MS2 gives AlInI6O18 (space group P3) (remark: doubtful: it includes the strain energy of another functional's geometry) an E_mix (ref. AlI3O9 and InI3O9, both P63) of 0.677 meV/atom.